Simulation summary

## Ni2CuAl [R-3m]
MACE-MPA-0 (machine-learned potential) results
elastic constant C44: 62.20 GPa
Poisson's ratio (Hill average): 0.316

## YTiSi2O7 [C2]
DFT (PBEsol) results
largest spin moment on one atom: 0.731 μB

## Hf₂IrCo₂, film with its surfaces parallel to the (100) planes, with a thickness of about 10 Å, orientation given in the ordered crystal's own axes
DFT (LDA) results
work function: 3.38 eV

## MgNi₄O₈ [R3̄m]
DFT (r2SCAN) results
remark: not the ground state
largest spin moment on one atom: 1.676 μB

## TiPdAl(101̄0) surface [P6₃/mmc], 15.4-Å-thick slab
MACE-MPA-0 (machine-learned potential) results
surface energy: 1.76 J/m²

## Y₃Ag₂Al₇ [C2/m], lead incorporated on the aluminum sublattice (PbAl) (6-fold site), 1-in-21 replacement
DFT (LDA) results
density of states within about 0.4 eV of the Fermi level: 0.352 states/eV per atom

## MnPt₂Ni₉(0001) surface [P3̄m1], 6.2-Å-thick slab
DFT (PBEsol) results
work function: 5.25 eV

## Zr₄RuAlC₂ [P6̄m2]
DFT (r2SCAN) results
density of states within about 0.4 eV of the Fermi level: 0.520 states/eV per atom

## CaMg₁₁Pd [P1̄]
LAK results
density of states within about 0.4 eV of the Fermi level: 0.455 states/eV per atom

## CeMn₂Si₂ [I4/mmm]
SevenNet-0 (machine-learned potential) results
volume: 16.2 Å³ per atom

## Pt₃CuAl₆ [P3m1], neutral boron interstitial defect (Bᵢ), supercell of 40 atoms
DFT (r2SCAN) results
largest shift of a host atom: 0.421 Å

## Ga₂SiTe [I4̄2d], germanium incorporated on the silicon sublattice (GeSi), 1-in-8 replacement
DFT (PBEsol) results
computed widest gap near the Fermi level: 0.679 eV
computed gap between filled and empty levels: 0.679 eV

## Sb₃AsS₆ [P2₁/m], bismuth incorporated on the sulfur sublattice (BiS) (site 3 of 6), 1-in-24 replacement
r2SCAN+D3(BJ) results
lattice constant a: 11.44 Å
lattice constant b: 3.767 Å
lattice constant c: 12.14 Å
mean distance from the doped site to its nearest neighbour: 2.976 Å
change in volume per atom: 2.561 %

## CuBiO₃, film with its surfaces parallel to the (001) planes, with a thickness of about 13 Å, orientation given in the ordered crystal's own axes
DFT (PBEsol) results
lattice constant a: 5.156 Å
lattice constant b: 6.223 Å
mean distance to the nearest neighbour: 1.896 Å
height between the outermost atoms: 11.11 Å

## VNbMo₂O₁₀ [P4mm]
PBEsol+DMFT results
largest lasting moment of a d shell in the paramagnet: 0.626 μB
largest instantaneous moment of a d shell: 1.592 μB

## Sn₃Pt₂S₁₀ [C2/m]
r2SCAN+D3(BJ) results
lattice constant a: 13.30 Å
lattice constant b: 3.606 Å
lattice constant c: 13.66 Å

## YNbAsO(100) surface [P4/nmm], 3.9-Å-thick slab
HISS results
work function: 4.41 eV

## HgZn₂Se₂Te [P3m1]
Stillinger-Weber (force field) results
elastic constant C44: 18.48 GPa
Poisson's ratio (Hill average): 0.332
longitudinal speed of sound in a polycrystal: 3.773 km/s
transverse speed of sound in a polycrystal: 1.893 km/s
elastic Debye temperature: 212.7 K

## BaPd₂PSb [Fmmm], selenium incorporated on the phosphorus sublattice (SeP), 1-in-6 replacement
DFT (PBEsol) results
substitution energy: -0.34 eV

## ordered Ga₀.₇₅Al₀.₂₅P₀.₇₅Sb₀.₂₅ [P3m1]
DFT (LDA) results
computed gap between filled and empty levels: 0.000 eV

## Cd3ZnSeTe3 [Pm], neutral Zn vacancy, 32-atom cell, from the pure elements
DFT (LDA) results
remark: doubtful: it includes the strain energy of another functional's geometry
formation energy: 2.36 eV

## Fe5Sn [P-3m1], neutral Fe vacancy (next to 11 Fe and 3 Sn), 36-atom cell
DFT (r2SCAN) results
density of states within about 0.4 eV of the Fermi level: 0.516 states/eV per atom
spin polarisation near the Fermi level: -31.66 %
net spin moment of the cell: 74.15 μB
largest spin moment on one atom: 2.975 μB

## CsZnTlF₄ [Fmm2]
DFT (r2SCAN) results
electron effective mass: 0.60 electron masses

## NiPtAg₄Cu₁₀ [Pm]
hybrid DFT (HSE06) results
remark: doubtful: it includes the strain energy of another functional's geometry
energy of mixing from NiAg2Cu5 and PtAg2Cu5 in the R3m structure: -10.16 meV/atom

## L12 Ni3Fe [Pm-3m], Pd substituting for Fe, 1 in 8
OFR2 results
remark: doubtful: it includes the strain energy of another functional's geometry
substitution energy: 0.64 eV

## ordered In₀.₇₅Ga₀.₂₅Te₀.₂₅Se₀.₇₅ [Pm]
DFT (LDA) results
remark: doubtful: it includes the strain energy of another functional's geometry
formation energy: -0.42 eV per atom

## NbV2Ir5 [Amm2]
optB88-vdW results
density of states within about 0.4 eV of the Fermi level: 0.836 states/eV per atom

## PbSn₂Te₃ [Immm], neutral antisite lead on the tin sublattice (PbSn), 30-atom supercell, elemental reference states
PET-OMat-S (machine-learned potential) results
formation energy: -0.23 eV

## Y₅NiSe₄(100) surface [I4/m], 8.9-Å-thick slab
DFT (PBEsol) results
remark: doubtful: the average over energy may be far from the value at the Fermi level itself, and can even change the other way
density of states within about 0.2 eV of the Fermi level: 0.737 states/eV per atom

## Ti₃CoZn₂(101) surface [P4/mmm], 11.5-Å-thick slab
MACE-MPA-0 (machine-learned potential) results
surface energy: 1.71 J/m²

## FeCo₃Ni₁₂ [Amm2]
DFT (r2SCAN) results
mean distance from Fe to its 12 nearest neighbours: 2.475 Å

## ordered W₁.₅Mo₀.₅Cr(110) surface [P4/mmm], 4.3-Å-thick slab
BLYP results
density of states within about 0.2 eV of the Fermi level: 1.200 states/eV per atom